DFT results

With optB88-vdW//r²SCAN+rVV10, we obtain for the reaction MoO2Cl2 → MoOCl2* + O* at a full inhibitor layer of hexanethiol (bound by HexSH → C6H13* + S* + ½ H2; 2.6 per nm²) on bare Mo(110) (1.54 nm² cell) (remark: not checked against measurements; other bonds change too; the inhibitors move aside, over an unknown barrier) a reaction energy to the adsorbed products, relative to the separated reactants of -2.40 eV.
Calculations on the reaction aniline → NHPh* + H* (by N-H scission, opening one of the surface's Si-O bonds) on (101) surface of α-cristobalite SiO₂ at a coverage of 4.9 NH₂ nm⁻² (1.63 nm² of surface per supercell) with rev-vdW-DF2//r²SCAN+rVV10 (remark: not checked against measurements; the slab has a lower form; the surface is metastable, as it has a lower form) yield a reaction energy to the adsorbed products, relative to the separated reactants of 0.83 eV.